| formula | symmetry | system | theory | energy relative to the P-3m1 ordering with 10% unlike pairs [meV per atom] |
|---|---|---|---|---|
| trigonal WSTe | #164 | P-3m1 ordered phase, 15% dissimilar pairs | PBE+D3(BJ) | 4.770 |